r2SCAN+rVV10 gives a surface Si atom (bonded to 2 O and C, and to O of the adsorbate; 1.8 Å below the adsorbate-free surface's top heavy atom) beside reacted MeCHO (turned into C3H7O (with CH3 from the slab, on Si)) on amorphous SiO2 with 4.1 Si-CH3 groups/nm² (coverage 0.69 × 10¹⁴ cm⁻²) (remark: one small patch, and a learned potential made the glass; other products may be lower) a shortest Si–O bond of 1.63 Å, a longest Si–O bond length of 1.64 Å, a Si-C bond distance of 1.84 Å and a surface–adsorbate Si–O bond length of 1.62 Å.